An In atom (neighbours O at 2.12, 2.14, 2.16, 2.17 and 2.32 Å; nearest metal Zn at 3.07 Å; 5.14 Å from the defect) at an O vacancy with one H 2.6 Å away (charge 0; as H on metal; the missing O was bonded to 4 In; the metals nearest to the vacant site are In at 2.1 Å, In at 2.2 Å, In at 2.6 Å, In at 2.7 Å and Ga at 3.6 Å) in low-density amorphous InGaZnO4 (5.53 g/cm³) was studied in LAK on r2SCAN geometries (remark: not checked against measurements; a learned potential made the glass; the isotropic part lacks core polarization; this form is never the stable one in HSE06), where its a_iso(¹¹⁵In) equals 8.2 MHz, its principal value of A(¹¹⁵In) with the smallest magnitude equals 7.6 MHz, its ¹¹⁵In hyperfine coupling tensor principal component (intermediate in magnitude) equals 7.9 MHz and its A_max(¹¹⁵In) (hyperfine principal value of largest magnitude) equals 9.1 MHz.